First-principles data

compound	symmetry	expt.	theory	result
LiCrO2	Pnma	-	r2SCAN	density 4.47 g/cm³; energy above competing phases 30 meV/atom; cohesive energy 5.09 eV/atom
HgIn2Se4	I-42m	HgIn2Se4 (defect chalcopyrite, I-4): density 6.3 g/cm³	r2SCAN+rVV10	density 6.26 g/cm³; cohesive energy 2.98 eV/atom
LiNb5C4O2	P-3m1	-	r2SCAN	density 7.00 g/cm³; energy above competing phases 73 meV/atom; cohesive energy 7.05 eV/atom; states at Fermi level 0.31 per eV per atom
ZrSe₂	No. 166	ZrSe2 (P-3m1): density 5.47 g/cm³	rev-vdW-DF2	density 5.30 g/cm³; energy above competing phases 13 meV/atom
Ni₂O₃	No. 10	Ni2O3 (phase not stated): density 4.8 g/cm³	r2SCAN+U	density 5.44 g/cm³; energy above competing phases 80 meV/atom
MoSiP₂S	No. 156	-	r2SCAN+rVV10	density 3.95 g/cm³; energy above competing phases 70 meV/atom; cohesive energy 4.71 eV/atom
BaFe₂Se₃	No. 26	-	r2SCAN	density 5.29 g/cm³; energy above competing phases -22 meV/atom; cohesive energy 4.26 eV/atom
Mn₅Fe₄Sb₂Se₅	No. 139	-	r2SCAN	density 6.20 g/cm³; energy above competing phases 98 meV/atom; cohesive energy 3.77 eV/atom; states at Fermi level 0.18 per eV per atom
SnSi₁₀N₁₄	No. 11	-	r2SCAN	density 3.33 g/cm³; energy above competing phases 49 meV/atom; cohesive energy 5.83 eV/atom
Ra₆Zr₂Ti₃SnO₁₈	No. 164	-	HSE06	density 8.29 g/cm³; energy above competing phases 22 meV/atom
ErCl₃	No. 136	ErCl3 (C2/m): density 3.77 g/cm³	r2SCAN+rVV10	density 4.08 g/cm³
LaGaAlN₃	No. 9	-	r2SCAN	density 5.66 g/cm³; energy above competing phases 48 meV/atom; cohesive energy 5.36 eV/atom
YHf₃O₃N₃	No. 148	-	r2SCAN	density 8.94 g/cm³; energy above competing phases 65 meV/atom; cohesive energy 7.37 eV/atom
Ti2TcFe	Fm-3m	-	r2SCAN	density 7.43 g/cm³; energy above competing phases 6 meV/atom; cohesive energy 5.45 eV/atom; states at Fermi level 0.47 per eV per atom
zinc-blende SnGe	-	-	r2SCAN	density 5.51 g/cm³; energy above competing phases 26 meV/atom; states at Fermi level 0.00 per eV per atom
rock-salt LuTe	Fm-3m	-	r2SCAN+rVV10	density 9.35 g/cm³; energy above competing phases 62 meV/atom; cohesive energy 4.81 eV/atom; states at Fermi level 0.53 per eV per atom
Zn₄OS₃	No. 215	-	r2SCAN	density 4.47 g/cm³; energy above competing phases 79 meV/atom; cohesive energy 3.27 eV/atom
Na₄Ca₂N	No. 164	-	r2SCAN+rVV10	density 1.44 g/cm³; energy above competing phases 9 meV/atom; cohesive energy 2.36 eV/atom; states at Fermi level 0.37 per eV per atom
PdCuGe	P-62m	-	r2SCAN	density 9.66 g/cm³; energy above competing phases 84 meV/atom; cohesive energy 4.15 eV/atom; states at Fermi level 0.42 per eV per atom
AlSe	R3m	-	r2SCAN+rVV10	density 3.52 g/cm³; energy above competing phases 11 meV/atom; cohesive energy 4.04 eV/atom
MnV2F6	P42/mnm	-	r2SCAN+U	density 3.93 g/cm³; energy above competing phases 2 meV/atom
half-Heusler LiCdAs	-	-	r2SCAN	density 5.21 g/cm³; energy above competing phases -73 meV/atom; cohesive energy 2.43 eV/atom
Nd2MoO6	C2/c	-	r2SCAN	density 6.31 g/cm³; energy above competing phases -66 meV/atom
TiV2O4	Pnma	-	r2SCAN+U	density 4.41 g/cm³; energy above competing phases 69 meV/atom
BaAu2Bi2	I4/mmm	-	r2SCAN+rVV10	density 11.06 g/cm³; energy above competing phases 34 meV/atom; cohesive energy 3.53 eV/atom; states at Fermi level 0.49 per eV per atom
MgThV2O8	P21	-	r2SCAN+U	density 5.00 g/cm³; energy above competing phases 42 meV/atom
HgSnSe₂	No. 156	-	r2SCAN+rVV10	density 6.98 g/cm³; energy above competing phases 50 meV/atom; cohesive energy 2.70 eV/atom
BaBi₃O₄TeI	No. 31	-	r2SCAN	density 7.68 g/cm³; energy above competing phases 12 meV/atom; cohesive energy 3.83 eV/atom
Ge₄S₅	No. 164	-	PBEsol	density 4.38 g/cm³; energy above competing phases 39 meV/atom; states at Fermi level 0.28 per eV per atom
K2TlSb	Fm-3m	-	r2SCAN+rVV10	density 4.91 g/cm³; energy above competing phases 120 meV/atom; cohesive energy 2.10 eV/atom
Pd2AuCd	P4/mmm	-	r2SCAN	density 13.11 g/cm³; energy above competing phases -13 meV/atom; cohesive energy 3.52 eV/atom; states at Fermi level 0.23 per eV per atom
MgBeSi2As4	I-4	-	r2SCAN	density 3.82 g/cm³; energy above competing phases 47 meV/atom